Relaxed structures from a DFT study of interstitial In near the interface of amorphous HfO2 on amorphous InGaZn4O7

They can include metastable forms and reference structures, such as a clean host or a free molecule. Learned potentials proposed many of the starting structures, and made any amorphous part.

A periodic cell (Ga11Hf40In12O157Zn44, charge +3), relaxed in r2SCAN:
264
Lattice="11 0 0 0 11 0 0 0 26.5684" pbc="T T T"
O 4.425 8.627 0.076
O 2.975 6.491 0.622
O 10.98 7.133 0.557
In 1.55 2.53 0.817
O 6.816 8.989 0.873
O 9.752 9.509 0.885
Zn 0.187 10.808 1.011
Zn 7.338 7.12 1.078
O 6.189 5.548 1.3
Zn 2.859 8.393 1.316
Zn 5.915 1.835 1.423
O 1.361 4.491 1.441
O 5.212 0.011 1.487
O 1.872 9.973 1.506
In 8.023 10.553 1.527
Zn 4.422 5.987 1.899
O 10.904 1.598 1.959
Zn 3.363 0.068 2.093
O 7.815 1.486 2.234
Zn 10.209 7.953 2.173
Zn 5.581 9.227 2.434
O 2.654 1.852 2.466
O 8.945 4.149 2.595
Zn 6.969 4.363 2.64
Ga 9.335 2.381 2.665
O 5.436 3.237 2.659
O 8.456 7.241 2.748
O 4.334 7.832 2.756
Zn 1.489 5.208 3.177
O 3.453 5.482 3.615
O 7.108 9.999 3.552
Zn 0.983 1.826 3.682
In 3.725 3.219 3.733
O 0.127 6.502 3.687
O 10.263 9.16 3.949
O 4.049 10.5 3.934
In 9.085 5.678 4.071
Zn 8.195 8.606 4.282
Zn 5.805 0.246 4.366
O 9.949 1.868 4.412
O 1.707 3.535 4.378
Ga 3.731 7.188 4.383
O 7.141 4.844 4.575
O 2.215 8.317 4.586
Zn 10.085 10.944 4.665
Ga 0.42 7.946 4.808
O 1.318 0.308 5.093
O 4.954 2.026 5.066
Ga 2.759 10.034 5.086
Zn 6.304 3.35 5.388
O 8.227 7.22 5.63
Zn 0.983 4.611 5.829
O 4.908 7.281 5.812
O 9.997 4.928 5.872
Zn 9.482 3.016 5.978
Zn 6.582 6.128 5.989
O 9.073 10.638 6.269
O 6.056 10.816 6.346
O 2.122 5.891 6.635
O 0.027 7.94 6.602
Ga 1.235 1.284 6.67
O 7.717 2.45 6.698
Zn 4.644 1.189 6.784
O 0.362 2.853 6.82
O 5.418 4.6 6.809
Zn 5.353 8.99 6.757
O 3.385 9.638 6.798
Ga 7.664 0.549 6.986
Zn 3.965 5.803 7.136
In 9.416 6.593 7.283
Zn 10.169 9.558 7.419
O 2.845 1.151 7.578
O 0.505 0.046 7.888
Zn 1.605 7.281 7.891
O 7.697 5.536 8.024
In 6.623 3.66 8.326
Ga 2.543 10.291 8.335
O 5.258 2.047 8.435
Zn 0.497 3.958 8.405
O 6.303 8.362 8.368
O 10.805 5.739 8.703
O 7.642 0.295 8.79
O 3.573 6.883 8.846
O 9.377 8.403 8.811
O 1.508 8.883 9.022
Zn 3.399 2.337 9.177
O 2.274 3.943 9.354
Ga 0.187 0.935 9.491
Zn 4.595 8.437 9.491
O 10.585 2.65 9.632
In 6.74 6.493 9.595
O 4.006 10.302 9.591
Zn 5.654 0.658 9.753
In 7.659 9.386 9.811
O 5.418 4.862 9.979
O 1.883 1.172 10.253
O 7.442 3.088 10.314
In 3.419 5.485 10.389
Ga 10.252 5.948 10.429
In 10.883 8.97 10.428
O 10.018 10.94 10.441
Zn 8.29 1.324 10.476
O 8.444 6.08 10.905
O 6.004 7.984 10.876
O 4.357 1.959 10.981
In 1.13 3.106 11.063
O 6.862 10.971 11.137
O 0.431 7.095 11.222
Zn 5.739 3.374 11.311
Zn 8.423 4.203 11.548
O 8.897 8.874 11.528
In 3.239 10.975 11.542
O 10.527 4.482 11.674
O 1.503 9.777 11.948
O 2.475 4.433 12.028
O 3.687 6.834 12.12
Zn 2.062 7.949 12.199
Zn 9.27 10.633 12.333
O 8.815 1.546 12.51
Zn 3.422 2.706 12.56
Zn 8.288 7.387 12.571
Ga 5.138 7.935 12.611
O 4.64 9.726 12.589
O 0.936 1.974 12.938
Zn 10.177 2.774 13.03
Zn 6.328 10.769 12.979
O 5.101 4.021 13.074
Zn 0.283 5.684 13.109
O 6.548 7.007 13.421
O 3.624 0.93 13.502
O 8.145 4.045 13.476
Zn 3.453 5.229 13.613
Zn 1.006 10.841 13.714
O 1.409 7.101 13.808
O 6.362 1.578 13.938
Zn 6.439 5.072 13.919
O 9.588 6.596 13.875
O 10.186 9.936 13.893
Ga 8 2.293 14.251
O 7.163 9.57 14.282
Zn 10.747 8.129 14.431
O 3.01 3.223 14.466
O 10.796 4.096 14.5
Zn 4.012 10.192 14.586
O 4.516 8.175 14.709
Hf 4.729 2.147 14.94
O 2.13 9.652 14.889
Hf 1.213 2.692 15.031
O 9.343 1.45 15.234
Hf 9.186 5.183 15.35
Hf 8.751 10.268 15.41
O 1.056 0.838 15.536
O 3.1 5.731 15.451
Hf 2.573 7.686 15.498
O 7.231 5.824 15.592
Hf 6.507 7.824 15.551
O 8.087 3.551 16.048
O 4.62 0.576 16.14
O 5.093 3.729 16.122
O 8.48 8.276 16.096
O 0.648 7.802 16.199
O 7.461 0.458 16.468
O 10.296 9.91 16.629
O 1.783 3.37 16.823
Hf 1.333 10.278 16.912
O 5.362 6.579 17.006
O 5.897 9.088 17.033
O 9.741 5.931 17.062
Hf 3.358 4.685 17.192
O 2.921 8.829 17.202
Hf 8.698 1.972 17.33
Hf 6.579 4.724 17.413
Hf 10.138 7.939 17.53
Hf 5.849 0.053 17.705
O 1.952 0.742 18.065
O 10.181 3.462 18.055
Hf 4.484 7.942 18.214
O 10.22 0.964 18.271
O 2.946 6.303 18.306
O 7.297 3.004 18.372
Hf 0.883 2.324 18.529
O 4.889 4.351 18.531
O 7.688 5.881 18.73
O 0.415 9.302 18.685
O 7.604 0.47 18.895
O 8.749 8.704 18.889
O 4.774 9.886 19.021
O 5.131 1.521 19.2
O 2.321 3.858 19.181
Hf 9.554 5.101 19.189
O 0.152 6.668 19.153
Hf 9.381 10.605 19.609
O 5.618 7.404 19.833
Hf 4.191 3.278 20.109
Hf 1.78 5.686 20.104
Hf 7.663 7.682 20.261
Hf 7.233 2.059 20.362
O 8.651 3.685 20.447
O 0.635 2.037 20.51
Hf 1.156 8.907 20.472
Hf 4.402 0.031 20.59
O 2.721 7.573 20.642
O 2.433 10.42 20.604
O 9.009 1.168 20.838
O 10.945 4.672 20.752
O 8.977 6.418 20.934
O 5.899 3.471 21.112
O 10.886 10.415 21.064
O 3.376 1.739 21.19
O 3.514 4.967 21.22
O 8.358 9.545 21.256
O 6.223 0.539 21.411
Hf 10.032 2.776 21.598
Hf 4.703 7.402 21.688
Hf 1.611 0.835 21.886
O 4.747 9.473 21.884
O 10.977 7.98 22.03
O 6.738 7.985 22.131
O 1.387 5.912 22.326
Hf 10.183 5.926 22.493
O 5.734 5.913 22.648
O 7.829 2.55 22.658
Hf 6.657 10.025 22.676
O 1.653 3.128 22.874
Hf 9.945 9.89 22.878
O 10.843 1.156 22.987
Hf 6.523 4.1 22.987
O 1.566 9.719 22.977
Hf 2.864 4.578 23.141
O 10.281 3.97 23.238
O 8.263 5.499 23.441
O 3.581 7.379 23.365
Hf 1.546 7.69 23.462
O 8.315 10.902 23.538
O 4.597 3.494 23.62
O 2.495 0.938 23.754
O 8.874 8.274 23.764
Hf 7.129 7.103 24.093
O 5.727 0.636 24.233
Hf 0.471 2.494 24.529
O 10.959 6.734 24.482
O 6.105 8.924 24.467
Hf 7.757 1.518 24.623
O 2.448 5.707 24.805
O 10.782 9.715 24.774
Hf 4.09 1.885 24.857
Zn 9.105 4.183 24.936
O 7.164 3.581 24.969
Hf 1.866 10.44 24.979
O 9.524 2.12 25.149
O 5.625 6.133 25.248
O 2.139 8.426 25.287
Hf 3.933 7.165 25.43
O 2.373 2.97 25.495
Hf 9.867 8.116 25.653
O 3.668 0.051 25.809
O 10.953 4.145 25.757
O 8.211 7.007 25.9
O 0.855 0.908 26.02
Hf 5.582 10.206 26.024
O 7.306 0.393 26.272
Zn 5.905 4.415 26.252
O 5.064 2.651 26.42
Hf 1.1 5.661 26.38

A periodic cell (Ga11Hf40In12O157Zn44, charge +3), relaxed in HSE06:
264
Lattice="11 0 0 0 11 0 0 0 26.5684" pbc="T T T"
O 4.423 8.614 0.036
O 2.981 6.448 0.573
O 10.975 7.115 0.563
In 1.412 2.57 0.831
O 6.789 8.939 0.843
O 9.699 9.477 0.903
Zn 0.076 10.832 0.983
Zn 7.325 7.072 1.07
O 1.872 10.029 1.118
Zn 2.814 8.386 1.214
O 6.128 5.532 1.285
Zn 5.877 1.796 1.413
O 5.171 10.973 1.446
O 1.31 4.517 1.488
In 7.959 10.486 1.557
Zn 4.359 5.967 1.913
Zn 3.293 0.097 1.987
O 10.817 1.582 1.993
Zn 10.155 7.898 2.188
O 7.746 1.406 2.294
O 2.552 1.857 2.447
Zn 5.504 9.151 2.364
O 5.337 3.213 2.608
O 8.861 4.086 2.627
Zn 6.885 4.328 2.61
Ga 9.247 2.323 2.733
O 4.151 7.851 2.708
O 8.405 7.206 2.767
Zn 1.413 5.15 3.276
O 7.003 9.898 3.516
O 3.404 5.476 3.63
Zn 0.921 1.849 3.704
In 3.647 3.199 3.711
O 0.072 6.49 3.69
O 3.908 10.546 3.845
O 10.252 9.125 3.919
In 9.01 5.645 4.061
Zn 5.712 0.19 4.275
Ga 3.624 7.2 4.371
Zn 8.175 8.625 4.382
O 9.891 1.822 4.466
O 1.672 3.513 4.477
O 7.04 4.8 4.539
O 2.152 8.348 4.743
Zn 10.091 10.895 4.699
Ga 0.353 7.911 4.819
O 4.88 2.026 5.02
O 1.219 0.306 5.113
Ga 2.703 10.098 5.088
Zn 6.282 3.274 5.338
O 8.118 7.127 5.643
O 4.913 7.43 5.637
O 9.932 4.918 5.837
Zn 6.362 6.154 5.77
Zn 9.471 3.002 6.062
Zn 0.938 4.495 6.104
O 8.879 10.311 6.089
O 6.041 10.83 6.251
O 7.665 2.368 6.644
O 2.09 5.946 6.567
O 10.92 7.872 6.608
Zn 5.394 9.007 6.65
Zn 4.484 1.091 6.658
Ga 1.013 1.342 6.655
Ga 7.676 0.458 6.849
O 5.351 4.663 6.819
O 3.528 9.975 6.757
O 0.223 2.905 6.988
In 9.369 6.46 7.22
Zn 3.707 5.432 7.405
Zn 10.084 9.501 7.438
O 2.665 1.32 7.507
O 10.903 0.301 7.741
Zn 1.72 7.46 7.682
In 6.457 3.564 8.227
O 7.813 5.25 8.178
O 5.102 1.989 8.334
O 6.29 8.294 8.304
Ga 2.664 10.586 8.368
O 1.528 9.145 8.591
O 7.678 0.181 8.667
O 9.188 8.194 8.744
O 3.497 6.922 8.888
O 10.434 5.725 9.044
Zn 3.293 2.413 9.149
O 2.598 4.227 9.09
Zn 5.759 0.547 9.373
Ga 0.024 1.152 9.357
Zn 4.589 8.432 9.37
In 6.708 6.469 9.508
O 4.141 10.321 9.559
Zn 8.93 4.345 9.672
In 7.613 9.346 9.812
O 1.756 0.615 9.871
O 10.502 2.803 9.923
In 0.794 4.523 10.038
O 5.452 4.848 9.952
O 7.409 3.051 10.107
Ga 9.808 7.228 10.285
In 0.669 9.6 10.419
O 10.062 10.94 10.43
Zn 8.169 1.314 10.491
In 3.6 5.572 10.487
O 8.396 6.015 10.759
O 5.966 7.971 10.798
O 0.531 7.566 10.895
O 6.738 0.014 10.962
O 4.051 2.11 10.993
Zn 5.72 3.349 11.309
O 8.884 8.612 11.387
In 3.58 0.043 11.545
O 10.619 4.59 11.83
O 2.272 4.62 11.87
Zn 10.534 2.613 12.007
O 1.943 9.831 12.049
O 3.763 6.862 12.177
Zn 2.079 7.892 12.19
O 8.953 1.586 12.33
Zn 9.365 10.507 12.28
Zn 2.719 2.671 12.379
Zn 8.944 5.365 12.462
Ga 5.214 7.965 12.535
O 4.841 9.755 12.712
Zn 6.359 0.002 12.868
O 0.99 1.872 12.997
O 5.151 4.082 13.053
Zn 0.711 5.394 13.226
Zn 8.176 8.092 13.219
O 3.674 0.93 13.485
O 7.869 10.075 13.545
Zn 3.551 5.155 13.587
O 6.48 7.116 13.561
O 8.201 4.149 13.727
O 6.475 1.748 13.781
O 1.426 7.096 13.762
O 10.433 9.883 13.808
Zn 1.142 10.893 13.772
Ga 8.243 2.294 13.915
O 9.449 6.648 13.92
Zn 6.461 5.06 14.036
O 2.917 3.257 14.327
Zn 10.804 8.067 14.406
Hf 4.752 2.233 14.713
O 10.9 4.323 14.736
Zn 4.021 10.237 14.672
O 4.443 8.239 14.865
Hf 1.104 2.721 15.008
O 2.126 9.675 15.034
O 9.332 1.552 15.207
Hf 8.877 10.306 15.344
O 3.147 5.752 15.394
Hf 9.238 5.254 15.541
O 0.989 0.888 15.631
Hf 2.514 7.672 15.555
O 8.069 8.492 15.607
O 7.193 5.821 15.73
Hf 6.226 7.664 15.741
O 4.768 0.668 16.024
O 5.097 3.768 15.997
O 0.583 7.431 16.143
O 8.219 3.716 16.324
O 7.528 0.353 16.449
O 10.377 9.653 16.527
O 1.818 3.344 16.801
Hf 1.331 10.394 16.984
Hf 3.377 4.644 17.102
O 5.796 9.033 17.141
O 5.213 6.496 17.151
Hf 8.709 1.953 17.272
O 2.738 8.765 17.321
O 9.694 6.009 17.351
Hf 6.553 4.623 17.451
Hf 5.855 0.011 17.682
Hf 10.45 7.879 17.743
O 2.044 0.8 18.129
O 10.245 0.886 18.14
O 10.177 3.401 18.135
O 2.87 6.195 18.264
O 7.26 2.862 18.384
Hf 4.307 7.904 18.383
O 4.824 4.17 18.472
Hf 0.905 2.339 18.556
O 7.535 5.749 18.817
O 8.808 8.616 18.789
O 0.384 9.509 18.75
O 7.582 0.323 18.893
O 4.654 9.899 18.994
O 5.143 1.452 19.241
O 2.297 3.788 19.24
Hf 9.366 4.949 19.266
O 0.475 7.052 19.361
Hf 9.427 10.546 19.565
O 5.67 7.458 19.841
Hf 4.176 3.186 20.107
Hf 1.872 5.648 20.096
Hf 7.692 7.701 20.231
Hf 7.195 1.934 20.336
O 0.623 1.991 20.536
O 8.572 3.615 20.506
O 2.94 7.601 20.452
Hf 1.166 8.802 20.47
Hf 4.391 10.969 20.609
O 9.025 1.121 20.749
O 10.937 4.722 20.654
O 2.443 10.336 20.651
O 9.032 6.416 20.848
O 5.889 3.378 21.104
O 10.91 10.347 21.095
O 3.364 1.659 21.228
O 3.579 4.97 21.163
O 8.405 9.491 21.197
O 6.231 0.461 21.412
Hf 10.003 2.678 21.622
Hf 4.76 7.396 21.691
Hf 1.599 0.736 21.892
O 4.771 9.438 21.924
O 6.786 7.954 22.129
O 10.985 7.967 22.084
O 1.446 5.963 22.251
Hf 10.232 5.897 22.426
O 5.761 5.869 22.645
O 7.867 2.472 22.655
Hf 6.671 9.993 22.711
O 10.836 1.168 22.948
O 1.767 3.228 22.938
Hf 6.573 4.05 22.939
Hf 9.97 9.836 22.9
Hf 2.978 4.66 23.119
O 1.583 9.7 23.057
O 10.343 3.958 23.178
O 3.57 7.31 23.33
O 8.309 5.481 23.357
Hf 1.537 7.676 23.521
O 8.344 10.87 23.523
O 4.645 3.483 23.614
O 2.331 0.975 23.836
O 8.87 8.262 23.787
Hf 7.158 7.046 24.078
O 5.774 0.567 24.204
Hf 0.572 2.466 24.495
O 10.957 6.694 24.49
O 6.11 8.857 24.457
Hf 7.785 1.488 24.629
Hf 4.067 1.892 24.845
O 2.442 5.701 24.79
O 10.784 9.673 24.811
O 7.216 3.576 24.92
Zn 9.174 4.133 24.882
O 9.562 2.114 25.079
Hf 1.858 10.419 25.117
O 5.635 6.101 25.224
O 2.149 8.374 25.317
Hf 3.956 7.139 25.409
O 2.435 2.927 25.596
O 3.716 0.039 25.729
Hf 9.852 8.078 25.67
O 0.026 4.086 25.756
O 8.219 6.935 25.893
O 0.803 0.939 26.038
Hf 5.608 10.182 25.99
Zn 5.93 4.388 26.209
O 7.337 0.351 26.276
O 5.155 2.592 26.345
Hf 1.112 5.651 26.388

A periodic cell (Ga11Hf40In12O157Zn44, charge +2, net moment 1 μB), relaxed in HSE06:
264
Lattice="11 0 0 0 11 0 0 0 26.5684" pbc="T T T"
O 4.417 8.612 0.023
O 2.977 6.44 0.571
O 10.967 7.114 0.56
In 1.407 2.569 0.832
O 6.777 8.938 0.845
O 9.692 9.475 0.899
Zn 0.067 10.832 0.987
Zn 7.322 7.073 1.078
O 1.87 10.027 1.09
Zn 2.818 8.385 1.222
O 6.125 5.533 1.279
Zn 5.867 1.793 1.414
O 5.166 10.97 1.438
O 1.3 4.517 1.484
In 7.953 10.48 1.565
Zn 4.356 5.956 1.916
Zn 3.287 0.095 1.982
O 10.806 1.583 1.986
Zn 10.146 7.894 2.194
O 7.735 1.408 2.287
O 2.545 1.85 2.44
Zn 5.5 9.149 2.381
O 5.305 3.23 2.568
O 8.847 4.086 2.621
Zn 6.869 4.322 2.615
Ga 9.236 2.324 2.737
O 4.144 7.845 2.698
O 8.395 7.212 2.763
Zn 1.403 5.151 3.276
O 7 9.902 3.513
O 3.396 5.472 3.62
Zn 0.912 1.847 3.702
In 3.641 3.199 3.712
O 0.062 6.494 3.673
O 3.906 10.543 3.832
O 10.252 9.128 3.909
In 8.99 5.651 4.058
Zn 5.708 0.197 4.276
Ga 3.615 7.192 4.371
Zn 8.177 8.655 4.425
O 9.886 1.82 4.463
O 1.664 3.512 4.464
O 7.02 4.802 4.532
O 2.147 8.351 4.71
Zn 10.098 10.893 4.708
Ga 0.351 7.91 4.811
O 4.884 2.03 5.004
O 1.215 0.305 5.099
Ga 2.701 10.095 5.08
Zn 6.281 3.283 5.372
O 8.111 7.123 5.638
O 4.927 7.447 5.6
O 9.928 4.917 5.819
Zn 6.348 6.152 5.781
Zn 9.469 3.004 6.072
Zn 0.933 4.508 6.093
O 8.863 10.28 6.07
O 6.034 10.833 6.241
O 2.101 5.952 6.535
Ga 1.013 1.349 6.644
O 7.666 2.359 6.635
O 10.922 7.868 6.594
Zn 4.489 1.103 6.654
Zn 5.383 9.006 6.651
O 3.521 9.956 6.746
Ga 7.676 0.45 6.839
O 5.342 4.654 6.821
O 0.232 2.918 6.981
In 9.366 6.46 7.215
Zn 3.673 5.375 7.439
Zn 10.101 9.5 7.439
O 2.666 1.31 7.481
O 10.863 0.328 7.707
Zn 1.723 7.455 7.685
In 6.446 3.56 8.246
O 7.817 5.235 8.175
O 5.09 1.984 8.337
O 6.282 8.29 8.294
Ga 2.664 10.582 8.355
O 1.491 9.166 8.563
O 7.671 0.181 8.656
O 9.191 8.206 8.736
O 3.466 6.93 8.883
O 10.441 5.75 9.023
O 2.621 4.221 9.071
Zn 3.275 2.389 9.162
Ga 0.008 1.167 9.33
Zn 5.759 0.54 9.37
Zn 4.586 8.425 9.36
In 6.713 6.465 9.509
O 4.132 10.317 9.556
Zn 8.928 4.338 9.663
O 1.745 0.638 9.842
In 7.612 9.346 9.796
O 10.481 2.817 9.909
In 0.795 4.529 10.001
O 5.45 4.852 9.973
O 7.401 3.045 10.125
Ga 9.82 7.236 10.269
In 0.67 9.622 10.414
O 10.056 10.962 10.423
Zn 8.181 1.313 10.485
In 3.591 5.584 10.49
O 8.414 6.016 10.76
O 5.971 7.982 10.795
O 0.538 7.585 10.893
O 6.745 0.018 10.964
O 4.051 2.101 11.006
Zn 5.714 3.343 11.317
O 8.894 8.621 11.381
In 3.603 0.04 11.553
O 10.656 4.584 11.831
O 2.313 4.614 11.916
Zn 10.552 2.605 11.988
O 1.948 9.849 12.051
O 3.774 6.868 12.197
Zn 2.087 7.897 12.168
O 8.969 1.58 12.341
Zn 9.368 10.504 12.278
Zn 2.72 2.666 12.389
Zn 8.986 5.356 12.453
Ga 5.225 7.974 12.524
O 4.855 9.759 12.736
Zn 6.379 0.007 12.868
O 0.992 1.869 13.018
O 5.176 4.056 13.092
Zn 0.766 5.383 13.212
Zn 8.178 8.081 13.176
O 3.69 0.938 13.5
Zn 3.573 5.15 13.588
O 6.483 7.128 13.571
O 7.871 10.051 13.559
O 8.229 4.155 13.736
O 6.499 1.737 13.808
O 1.43 7.113 13.755
O 10.435 9.89 13.819
Zn 1.146 10.899 13.77
Ga 8.261 2.298 13.914
O 9.438 6.657 13.924
Zn 6.49 5.077 14.018
O 2.927 3.253 14.356
Zn 10.802 8.063 14.386
Hf 4.769 2.241 14.715
O 10.922 4.341 14.747
Zn 4.035 10.246 14.679
O 4.448 8.25 14.897
Hf 1.111 2.727 15.017
O 2.134 9.694 15.042
O 9.338 1.56 15.222
Hf 8.879 10.3 15.349
O 3.154 5.76 15.399
Hf 9.251 5.261 15.535
Hf 2.514 7.681 15.536
O 0.988 0.899 15.654
O 7.197 5.821 15.731
Hf 6.24 7.666 15.747
O 8.083 8.492 15.657
O 4.78 0.674 16.038
O 5.098 3.766 16.022
O 0.58 7.441 16.137
O 8.23 3.728 16.336
O 7.538 0.352 16.465
O 10.384 9.668 16.539
O 1.821 3.351 16.82
Hf 1.337 10.395 16.985
Hf 3.385 4.645 17.098
O 5.226 6.494 17.157
O 5.801 9.03 17.156
Hf 8.716 1.96 17.267
O 2.733 8.755 17.323
O 9.698 6.012 17.355
Hf 6.556 4.624 17.451
Hf 5.858 0.01 17.687
Hf 10.448 7.885 17.736
O 2.046 0.795 18.145
O 10.184 3.406 18.138
O 10.239 0.893 18.159
O 2.881 6.188 18.28
O 7.255 2.85 18.379
Hf 4.309 7.904 18.375
O 4.827 4.178 18.486
Hf 0.908 2.338 18.559
O 7.539 5.751 18.825
O 8.81 8.614 18.799
O 0.384 9.508 18.754
O 7.572 0.307 18.913
O 4.643 9.9 18.996
O 5.14 1.452 19.249
O 2.295 3.781 19.262
Hf 9.375 4.955 19.265
O 0.473 7.047 19.358
Hf 9.423 10.545 19.568
O 5.664 7.457 19.843
Hf 4.176 3.186 20.11
Hf 1.873 5.648 20.099
Hf 7.688 7.693 20.23
Hf 7.193 1.931 20.335
O 0.619 1.988 20.541
O 8.575 3.61 20.495
O 2.93 7.598 20.467
Hf 1.162 8.799 20.47
Hf 4.388 10.967 20.613
O 10.935 4.722 20.659
O 2.44 10.332 20.662
O 9.019 1.116 20.759
O 9.03 6.414 20.856
O 5.891 3.376 21.108
O 10.908 10.344 21.098
O 3.363 1.657 21.235
O 3.582 4.974 21.171
O 8.399 9.487 21.204
O 6.227 0.462 21.418
Hf 9.998 2.677 21.622
Hf 4.756 7.39 21.691
Hf 1.595 0.735 21.896
O 4.772 9.432 21.924
O 6.784 7.946 22.127
O 10.983 7.963 22.082
O 1.443 5.957 22.256
Hf 10.23 5.895 22.431
O 5.761 5.866 22.645
O 7.869 2.476 22.656
Hf 6.677 9.986 22.704
O 1.763 3.218 22.936
Hf 6.569 4.048 22.943
Hf 9.97 9.835 22.903
O 10.831 1.164 22.951
Hf 2.971 4.652 23.121
O 1.575 9.696 23.064
O 10.341 3.955 23.179
O 3.57 7.308 23.335
O 8.307 5.478 23.361
Hf 1.536 7.672 23.52
O 8.344 10.871 23.524
O 4.641 3.48 23.612
O 2.323 0.969 23.841
O 8.869 8.26 23.785
Hf 7.154 7.045 24.079
O 5.773 0.57 24.205
Hf 0.567 2.459 24.497
O 10.951 6.693 24.487
O 6.119 8.859 24.454
Hf 7.779 1.484 24.632
Hf 4.065 1.885 24.842
O 2.436 5.694 24.788
O 10.777 9.675 24.816
O 7.213 3.573 24.923
Zn 9.171 4.128 24.883
O 9.558 2.112 25.082
Hf 1.854 10.412 25.13
O 5.63 6.096 25.219
O 2.138 8.364 25.318
Hf 3.949 7.129 25.412
O 2.432 2.923 25.595
O 3.715 0.035 25.725
Hf 9.846 8.079 25.673
O 0.022 4.085 25.752
O 8.211 6.938 25.893
O 0.797 0.938 26.038
Hf 5.607 10.178 25.991
Zn 5.928 4.384 26.215
O 7.341 0.342 26.274
O 5.156 2.584 26.335
Hf 1.106 5.651 26.388
